Formula, Case, Method, Remark, System potential energy measured from that of the unperturbed target and the free projectile [eV]
clean Cu(111) surface, "one impact of a neutral 15 eV Ar atom, incident along the normal, aimed at a point 0.1 Å from the middle of the widest gap between the top atoms, on a line that passes 1.36 Å from Cu at the top and 1.47 Å from Cu at the top, slab at 0 K, at the moment of the greatest force on the projectile", r2SCAN+rVV10 on r2SCAN geometries, "not checked against measurements; one trajectory, not a mean", 9.07